Simulation summary

We ran r²SCAN on an O atom (bonded to 2 Ga and 2 Zn; to 1 Ga and 2 Zn without the defect; 2.61 Å from the defect) at an O vacancy holding one H (charge +1; as H on metal; the missing O was bonded to 2 Ga and 2 Zn; nearest metals Zn at 1.7 Å, Ga at 1.7 Å, Ga at 2.3 Å, Zn at 2.6 Å and Zn at 3.6 Å) in amorphous form of InGaZnO4 (remark: not checked against measurements; a learned potential made the glass; without the cell's charged background, about 0.2 eV higher per unit of positive charge; with the core hole its sign may differ) and found that its initial-state O 1s core-level binding energy shift relative to the O average in the defect-free film is 0.50 eV and its O 1s binding energy shift in the initial-state approximation, relative to the same atom without the defect is 0.13 eV.